Q: What does r²SCAN+rVV10, with independent particles give for Hf₂ZnN (P6₃/mmc, No. 194)?
A: The imaginary part of the film's refractive index at 193 nm is 1.61, the film n at 193 nm is 2.18 and the absorber thickness for OD = 3 at λ = 193 nm is 65 nm.

Task: estimate the r²SCAN, with independent particles result for Th₃Co₂Sn₇ (Cmmm, No. 65).
Answer: imaginary part of the film's refractive index at 193 nm 2.62 and film n at 193 nm 1.31

Q: What does r²SCAN, with independent particles give for Y2ThCo (Pnma)?
A: The imaginary part of the film's refractive index at 193 nm is 1.85 and the film n at 193 nm is 0.97.

Q: What does r²SCAN, with independent particles give for NaGa₄ (I4/mmm, No. 139)?
A: The imaginary part of the film's refractive index at 193 nm is 2.17 and the film n at 193 nm is 0.39.